Simulation summary

DFT-PBEsol run on CsRbOsO4 [I-4] finished: mean electron mass = 3.00 m_e
DFT (LDA) run on tin(II) selenide [P2_1/m], two-dimensional crystal, 4-layer stack (remark: doubtful: the cells may differ in a second way, such as a distortion that only some of them made, so their differences needn't come from the stated change) finished: mean electron mass = 0.08 m_e
SCAN run on AgZnGaTe3 [Cm] (remark: doubtful: the gap is so narrow that the bands may be inverted) finished: mean electron mass = 0.05 m_e
DFT (LDA) run on C8N4H24BrCl [P2_1] finished: mean electron mass = 1.12 m_e
DFT-r2SCAN run on InAsS2Se2 [C2] finished: mean electron mass = 0.74 m_e
r2SCAN+D3(BJ)-ATM run on Rb2TiCl4Br2 [I4/mmm] (remark: doubtful) finished: mean electron mass = 2.26 m_e
DFT-r2SCAN run on Cu2InAlSe4 [Fmm2] finished: mean electron mass = 0.09 m_e
r2SCAN+SOC run on KLi2AcBi2 [P-3m1] finished: mean electron mass = 0.60 m_e